Computed values

crystal & functional & remark & result \\
\hline
single Ag atom adsorbed at an A-type, square-microfaceted step of Au(111) & transition-state theory on PBEsol with r²SCAN+rVV10's prefactor & the same calculation in r2SCAN+rVV10 missed its lab check on barriers & per-path rate constant for adatom hopping on the terrace at 25 °C 1.7e+10 s⁻¹; per-path rate constant for adatom hopping on the terrace at 100 °C 4.1e+10 s⁻¹ \\
single Ti atom adsorbed at an A-type, square-microfaceted step of Ir(111) & transition-state theory on RPBE with r²SCAN+rVV10's prefactor & the same calculation in r2SCAN+rVV10 missed its lab check on barriers & per-path rate constant for adatom hopping on the terrace at 25 °C 870000 s⁻¹; per-path rate constant for adatom hopping on the terrace at 100 °C 1.9e+07 s⁻¹; per-path rate constant for adatom hopping on the terrace at 250 °C 6.2e+08 s⁻¹; per-path rate constant for adatom hopping on the terrace at 400 °C 4.3e+09 s⁻¹ \\
single Ag atom adsorbed at an A-type, square-microfaceted step of Pd(111) & transition-state theory on r²SCAN+rVV10 with PBEsol's prefactor & this method missed its lab check on barriers; the slab's magnetism may be an artefact & per-path rate constant for adatom hopping on the terrace at 25 °C 4.1e+10 s⁻¹ \\